Within LDA+U, Li at the Cu position (Li_{Cu}) in CuMnO2 (P-1, #2) (1-in-8 replacement) is found to have a net spin magnetic moment per cell of 0.001 Bohr magnetons and a largest local magnetic moment (spin contribution) of 3.748 Bohr magnetons.
Within GGA-PBEsol, a (010)-oriented surface of Fe3CoPdNi (Cm, #8) (3.6 Å thick) is found to have a magnetic moment of 1.97 μB/atom.
Within DFT-LDA, a (10-10)-oriented surface of Sc2CO (R-3m, #166) (3.7 Å thick) (remark: doubtful: it includes the strain energy of another functional's geometry) is found to have a surface formation energy of 2.49 J/m^2.
The (110) surface of OsRuB4 (Pmm2) (12.2 Å film) was studied in GGA-PBE, where its E_vac − E_F equals 5.38 eV.
Within GGA-PBE, P at the Ge position (P_{Ge}) (site 1 of 4) in SnGe4 (C2/m, #12) (12.5% P substitution) is found to have a DOS within ~0.4 eV of E_F of 0.166 states/eV per atom.
A (100)-oriented surface of Sc2S2Se (I-4m2, #119) (7.6 Å thick) was studied in GGA-PBEsol, where its surface formation energy equals 0.48 J/m^2.
Within SevenNet-l3i5 (machine-learned potential), molybdenum diphosphide (Cmc21, #36) is found to have a volume per atom of 14.9 Å^3/atom.
Within GGA-PBE, SiAs2O7 (P21/c) is found to have a volume per atom of 11.1 Å^3/atom.
ScGaAlInO6 (R3, #146) was studied in r²SCAN, where its modulus of rigidity (Hill average) equals 96.79 GPa, its E_Hill equals 251.4 GPa, its c11 equals 367.6 GPa, its c12 equals 168.4 GPa, its c13 equals 127.1 GPa and its c33 equals 309.4 GPa.
Within GGA-PBE, a (010) slab of nickel monosilicide (~10 Å thick, outermost Ni replaced by Pt) is found to have a DOS within ~0.2 eV of E_F of 0.282 states/eV per atom.
A (100)-oriented surface of orthorhombic zinc germanium dinitride (11.0 Å thick) was studied in HSE06@PBE, where its calculated minimum direct band gap equals 2.242 eV. Measurements on bulk ZnGeN2 (Pna21) find a band gap of 3.2 eV.
A (110)-oriented surface of W2Mo5 (C2/m, #12) (4.3 Å thick) was studied in SevenNet-l3i5 (machine-learned potential), where its surface formation energy equals 2.98 J/m^2.
Within rev-vdW-DF2, an atomically thin sheet of FeC2N2Te2 (C2/m, #12) (layer count 1) is found to have a calculated VBM–CBM gap of 0.96 eV.
Within revPBE+D3, the neutral O self-interstitial (O_{i}) in θ-aluminum(III) oxide (supercell size: 30 atoms, chemical potential limit: Al-rich) (remark: doubtful: it includes the strain energy of another functional's geometry) is found to have a defect formation energy of 7.31 eV.
Within GLLB-SC, a (11-20) slab of GaAlN2 (~8 Å thick, outermost Al replaced by Y) is found to have a calculated VBM–CBM gap of 3.73 eV.
Within PET-MAD-S 1.6 (machine-learned potential), a (010)-oriented surface of Nb2V2CN3 (Cm, #8) (6.1 Å thick) is found to have a surface formation energy of 2.52 J/m^2.
Within DFT-LDA, the (11-20) surface of Cr2SbTe (P-6m2) (4.0 Å film) is found to have a DOS within ~0.2 eV of E_F of 0.598 states/eV per atom, a DOS spin polarization near E_F of 15.44 % and a largest local magnetic moment (spin contribution) of 3.667 Bohr magnetons.
A (110)-oriented surface of rock-salt lead monosulfide (8.5 Å thick) was studied in r²SCAN, where its ionization energy equals 4.83 eV. Experimentally, PbS (Fm-3m) has an ionisation energy of 5 eV (photoemission threshold).
Within GGA-PBEsol, the (110) surface of Ti2ZrCN2 (I4mm) (8.7 Å film) is found to have a surface formation energy of 1.51 J/m^2.
diniobium pentoxide (Pmmn, #59) was studied in GGA-PBEsol, where its unit-cell edge length a equals 3.821 Å, its cell length b equals 12.89 Å and its lattice parameter c equals 3.952 Å.
A neutral W vacancy in a sheet of NbWS3Se (36-atom cell, from the pure elements) was studied in DFT-LDA (remark: doubtful: it includes the strain energy of another functional's geometry), where its defect formation energy equals 5.45 eV.
Within GGA-PBE, a (010)-oriented surface of h-TiAl2 (12.2 Å thick) is found to have a surface formation energy of 1.56 J/m^2.
Within PW91, a (11-20)-oriented surface of PtSeTe (P3m1, #156) (5.9 Å thick) is found to have a calculated VBM–CBM gap of 0.00 eV.
Within SevenNet-0 (machine-learned potential), a neutral Sc-site vacancy (V_{Sc}) in YScCo4B4 (P4/mmm, #123) (40-atom cell, chemical potentials of the pure elements) is found to have a defect formation energy of 4.36 eV.